First-principles data

compound; space group; case; functional; remark; pairwise interaction energy ΔE_int (positive = repulsive) [eV]
Be2Cu4Sn2PS7; Cm; far pair; PBEsol+D3(BJ); doubtful: it includes the strain energy of another functional's geometry; -0.001
Ga2Ge3Si31; Cm, monoclinic; close dopant pair; GFN1-xTB (tight binding); -; -0.204
Ni7SiAl8; Cmmm; middle pair; PET-OMAD-S (machine-learned potential); -; 0.286
Mg4Sc4Sn4PN11; P1; close pair; DFT-HSE06; doubtful: the reference from which the result counts may be unsound; 0.103
P2Se13Sn12Sr3; P1, triclinic; close dopant pair; DFT-r2SCAN; doubtful: the reference from which the result counts may be unsound; -0.209
As5Ga2In6P2Te; Cm, monoclinic; close dopant pair; DFT (LDA); doubtful: it includes the strain energy of another functional's geometry; 0.288
Pt3Cu16Au2Zn3; C2; far pair; rev-vdW-DF2; doubtful: it includes the strain energy of another functional's geometry; -0.038
Pt16Sn2W9; C2/m, monoclinic; middle one of the dopant pairs; HISS; doubtful: it includes the strain energy of another functional's geometry; 0.112
Mo7Nb4PbTi4; Imma, orthorhombic; widely separated impurity pair; DFT-r2SCAN; doubtful; 0.527
S2Se7TeZn10; C2, monoclinic; middle one of the dopant pairs; DFT (LDA); doubtful: it includes the strain energy of another functional's geometry; -0.021
Y7AuO12; P1; middle pair; PET-OMat-S (machine-learned potential); -; -1.438
F13Li3S2Tl12; P1, triclinic; close dopant pair; DFT-HSE06; doubtful: it includes the strain energy of another functional's geometry; -3.916
HgIn9Ti4; Pm, monoclinic; middle one of the dopant pairs; r2SCAN+SOC; doubtful: it includes the strain energy of another functional's geometry; 0.005
Bi2Ga14Se7Te12; P1, triclinic; widely separated impurity pair; MACE-MPA-0+D3(BJ) (machine-learned potential); -; 0.058
La6Rh10Pt2Ga3As9; P2; far pair; DFT-PBEsol; doubtful: the cells may differ in a second way, such as a distortion that only some of them made, so their differences needn't come from the stated change; -0.457
Fe4MnSi7; C2/m, monoclinic; widely separated impurity pair; PBEsol+SOC; doubtful: it includes the strain energy of another functional's geometry; -0.245
Na8SbSe7; Cm, monoclinic; widely separated impurity pair; DFT-r2SCAN; -; -0.374
C8Hf7Sr; Fmmm, orthorhombic; close dopant pair; DFT (LDA); doubtful: it includes the strain energy of another functional's geometry; -0.393
Al28As12In7S2Sb21; P1, triclinic; middle one of the dopant pairs; r2SCAN+SOC; doubtful: it includes the strain energy of another functional's geometry; 0.079
AsGe5Pt9; P21/m, monoclinic; middle one of the dopant pairs; PET-OMat-S (machine-learned potential); -; 0.024
Ge6SbSi9; C2/m, monoclinic; widely separated impurity pair; DFT-PBEsol; doubtful; 0.083
Hf5In8Y; Cmmm, orthorhombic; close dopant pair; r2SCAN+SOC; doubtful: it includes the strain energy of another functional's geometry; -0.200
As9BiIn8; Cm, monoclinic; middle one of the dopant pairs; DFT-PBEsol; -; 0.002
Ni7AgB4; Immm; close pair; r2SCAN+SOC; doubtful: it includes the strain energy of another functional's geometry; -0.083
N11OTa6Y3; Cm, monoclinic; widely separated impurity pair; HISS; doubtful: it includes the strain energy of another functional's geometry; 1.373
Ca3Zr3Te3S2O16; P1; middle pair; vdW-DF3-opt1; doubtful: it includes the strain energy of another functional's geometry; -0.095
C3MoSi3Ti8; Cm, monoclinic; middle one of the dopant pairs; PET-OMAD-S (machine-learned potential); -; -0.008
Al2Cd9O24Zn13; P3, trigonal; widely separated impurity pair; DFT-HSE06; doubtful: it includes the strain energy of another functional's geometry; 0.981
Al2O11PSc6; P1, triclinic; widely separated impurity pair; HSEsol; doubtful: it includes the strain energy of another functional's geometry; 0.018
B5CMo10; Cmme, orthorhombic; middle one of the dopant pairs; DFT-HSE06; doubtful: it includes the strain energy of another functional's geometry; 0.047
B2C13Mo10Zr10; P1, triclinic; widely separated impurity pair; DFT-r2SCAN; doubtful: the cells may differ in a second way, such as a distortion that only some of them made, so their differences needn't come from the stated change; 0.302
Ag2As2Rb4S7Se; P1, triclinic; widely separated impurity pair; DFT-PBEsol; -; -0.004